formula  case  theory  remark  C_Q(⁷¹Ga) [MHz]  EFG asymmetry parameter η
low-density a-InGaZnO₄ (ρ = 5.53 g/cm³)  Ga atom (bonded to 4 O; 3.83 Å from the defect) at an O vacancy (charge +2; the missing O was bonded to 1 Ga and 2 Zn; nearest metals Zn at 2.2 Å, Ga at 2.3 Å, Zn at 2.5 Å, Zn at 3.1 Å and Ga at 3.7 Å)  r2SCAN  such values missed their lab check; a learned potential made the glass  11.0  0.12